According to HSE06 on r2SCAN+rVV10 geometries, (In, Gd) co-doped layered hexagonal AlN with 4.17% In and 4.17% Gd on the cation sites, layers held flat (stress-free, Al44In2Gd2N48 SQS supercell, one configuration) (remark: not checked against measurements) has an energy relative to the wurtzite phase of 246.3 meV per formula unit.
According to LAK on r2SCAN geometries, an O atom (bonded to 4 Zn; 3.29 Å from the defect) at interstitial H (charge +1; as a hydroxyl; nearest metals Zn at 2.3 Å, Zn at 2.3 Å, Zn at 2.6 Å, Zn at 2.6 Å and Zn at 2.7 Å) in amorphous In-Zn oxide (In:Zn = 1:5) (remark: such values missed their lab check; a learned potential made the glass) has a quadrupole coupling C_Q of ¹⁷O of 3.96 MHz.
At the r2SCAN+rVV10//rev-vdW-DF2 level, the reaction Rh(CH2CHCH2)(CO)2* → Rh(CH2CHCH)(CO)2* + H* on Rh(111) precovered with 2.0 CH2CHCH2 per nm² (1.01 nm² cell) (remark: the same calculation in rev-vdW-DF2 missed its lab check on clean surfaces' barriers; the slab's lower magnetic state isn't used) shows an activation barrier from the adsorbed reactant of 0.74 eV, an energy of the transition state relative to the gas-phase reactant of -2.98 eV and an energy of the transition state less that on the clean surface, both relative to the gas of 0.23 eV.
At the HSE06 level, O on C's site with added H near the interface of nitrided SiO2 on the polar faces of 4H-SiC (3.3 Å from interface 1 into the 4H-SiC, Si-face (0001) 4H-SiC in contact with nitrided SiO2) (remark: one site in one model) shows a net spin moment (charge state +2) of 1 μB and a largest Hirshfeld spin of one atom, on Si (charge state +2) of 0.39 μB.
According to r2SCAN, the H_i–Mg_Al center in wurtzite aluminum nitride (net magnetization 0 μB (q = 0), 1 μB (q = -1), metastable geometry for q = -1) (remark: one charge is never the lowest (negative U); one vibration describes it poorly; such values missed their lab check) has a Huang Rhys factor (charge 0, from the geometry of charge -1) of 19, an effective phonon energy (charge 0, along the 0/-1 configuration coordinate) of 195 meV and an effective phonon energy (charge -1, along the 0/-1 configuration coordinate) of 72 meV.
At the RPBE//r2SCAN+rVV10 level, the reaction O-H* + LaCp3 → O-La(C5H5)2* + CpH (first ligand exchange) on α-cristobalite SiO2(101) surface with 4.9 single silanol groups/nm² (periodic cell with a 1.63 nm² cross section) (remark: r2SCAN+rVV10 missed its lab check on barriers; the path ends above the lowest product, and the step's own rise may be far lower) shows an overall barrier (largest rise from any state to a later one, desorption included) of 0.73 eV.
At the HSE06 on r2SCAN+rVV10 geometries level, α-PbO2-type TiO2 with 2 Y and 1 Mo both substituting for Ti per 16 formula units (relaxed to zero stress, lowest-energy configuration sampled, SG P1) (remark: not checked against measurements; the α-PbO2-type cell is partly reconstructed; the α-PbO2-type cell's phonons weren't tested) shows a theoretical band gap of 3.73 eV.
At the HSE06 ΔSCF on r2SCAN+rVV10 geometries level, an N atom (bonded to C and W; one of 2 alike) of intact adsorbed W(NtBu)2(NMe2)2 on hydroxylated monoclinic HfO2(-111), with 2.3 terminal OH and 2.3 bridging OH per nm² (coverage 0.57 per nm²) (remark: its lab check passed, but had no case like this; at best metastable, as a reacted form is lower) shows a core-level N 1s binding energy (from the vacuum level of the adsorbate-free surface, calibrated to one measured line) of 402.37 eV.
At the r2SCAN+rVV10 level, the ligand transfer F* + SOCl2 → Cl* + SOFCl, which hands Cl to a top Ga atom (originally bonded to 5 F) on (01-12) GaF3 at the fivefold site (lateral cell area of 2.01 nm²) shows a Cl-Ga distance at the transition state (a bond that the reaction forms) of 2.18 Å, a S-F distance at the transition state (a bond that the reaction forms) of 2.31 Å, a S-Cl distance at the transition state (a bond that the reaction breaks) of 3.09 Å and a lower bound on the transition state's imaginary frequency of 28 cm-1.
According to PBEsol, the band of the bend of OH bonded to In and Zn (the higher in wavenumber of 2 such; one mode per cell) at the reacting site before the step O-H* + AlMe3 → O-AlMe2* + CH4 on a-InGaZnO4 surface at a coverage of 6.9 OH/nm² (lateral cell size 1.2 nm²) (remark: such values missed their lab check in r2SCAN+rVV10; one small patch, and a learned potential made the glass) has a harmonic wavenumber of 893 cm-1.
According to harmonic transition-state theory on r2SCAN+rVV10//rev-vdW-DF2, the elementary step Pt(CH3)(CO)* + * → Pt(CO)* + CH3* on Pt(111) (remark: the same calculation in rev-vdW-DF2 missed its lab check on barriers) has a log10 of the forward rate constant in s⁻¹ (200 °C) of 8.2, a log10 of the forward rate constant in s⁻¹ (300 °C) of 8.9, a log10 of the forward rate constant in s⁻¹ (400 °C) of 9.4 and a log10 of the backward rate constant in s⁻¹ (300 °C, per site at unit coverages) of 8.6.
According to r2SCAN+rVV10, HBr adsorbate on NH2/NH-terminated β-Si3N4(10-10) (4.5 NH2 nm⁻², 4.5 NH nm⁻²) (intact molecule, surface coverage 0.76 nm^-2) (remark: at best metastable, as a reacted form is lower in r2SCAN+rVV10) has a shortest nonbonded distance from adsorbate Br to surface N of 3.13 Å and a largest change in Br-H bond length on adsorption of 0.009 Å.
According to BEEF-vdW on rescaled rev-vdW-DF2 geometries, Zr_Si in tetragonal MoSi2(110) (Mo/Si termination, site depth 2.3 Å) (Zr moves off-site on relaxation) (remark: the same calculation in rev-vdW-DF2 missed its lab check on pure metals; a host atom moved far off its site) has a substitution energy (Zr taken from solid Zr, Si returned to solid Si) of 1.47 eV and a segregation energy (from the like site 4.5 Å deep, negative if this site is favored) of -0.46 eV.
According to r2SCAN, O-deficient site (V_O) with added N close to the a-La2O3/a-SiO2 interface (depth in a-La2O3 = 1.8 Å, relative to interface 1) (remark: one site in one model; a metastable level in HSE06; the passivant doesn't stay bonded at the defect; includes a wider rearrangement of the stack; an unsure charge correction; the same calculation in HSE06 missed its lab check) has a transition level above valence band of amorphous La2O3 (+3/+2) of 1.36 eV.
According to transition-state theory on RPBE with r2SCAN+rVV10's prefactor, a single Zn adatom at a close-packed step of Ag(100) (remark: the same calculation in r2SCAN+rVV10 missed its lab check on barriers; the prefactor is assumed, and may be tenfold off) has a rate per path of descending the step by exchange (25 °C) of 1.6e+07 s⁻¹, a rate per path of descending the step by exchange (100 °C) of 2e+08 s⁻¹, a rate per path of descending the step by exchange (250 °C) of 3.5e+09 s⁻¹ and a rate per path of descending the step by exchange (400 °C) of 1.7e+10 s⁻¹.
According to RPBE//rev-vdW-DF2, the reaction Cu(P(CH3)3)(acac)(g) + 7/2 O3(g) → Cu(s) + CH3C(O)CHCO(g) + P(CH3)3(g) + CO2(g) + 7/2 O2(g) + 3/2 H2O(g) (acac: acetylacetonate) (remark: this method missed its lab check, putting depositions too far uphill) has an electronic reaction energy of -11.07 eV, a reaction free energy with each gas at 1 bar (200 °C) of -13.65 eV, a reaction free energy with each gas at 1 bar (300 °C) of -14.17 eV and a reaction free energy with each gas at 1 bar (400 °C) of -14.69 eV.